Calculated properties

* Rb3K5Pd4S4Se4 in P1: AM05 (remark: doubtful: it includes the strain energy of another functional's geometry) energy of mixing from Rb2PdSSe and K2PdSSe in the Cm structure 3.299 meV/atom